Computed values

Compound, Symmetry, System, Functional, Remark, Surface formation energy [J/m^2]
tetragonal Ta2Mn(001), I4/mmm, film thickness 9.7 Å, DFT-r2SCAN, -, 3.35
trigonal YGaN2(11-20), P3m1, film thickness 3.5 Å, PET-OMAD-S (machine-learned potential), -, 0.89
tetragonal Sc2HfGa(110), P4/mmm, film thickness 9.0 Å, HSE12s, doubtful: it includes the strain energy of another functional's geometry, 1.34
tetragonal Pt4Cu5(100), I4/mmm, film thickness 11.8 Å, DFT-PBEsol, -, 2.14
rock-salt neptunium antimonide(001), -, film thickness 12.2 Å, DFT-PBEsol, -, 0.78
Sr3IrN3, P63/m, "(0001) surface, 7.9 Å film", r²SCAN+D3(BJ), -, 0.89
hexagonal Y3Pd3Ag2(10-11), P63/mcm, film thickness 4.4 Å, PET-OMAD-S (machine-learned potential), -, 1.13
monoclinic CuNiO2(100), C2/m, film thickness 4.8 Å, DFT-PBEsol, -, 0.72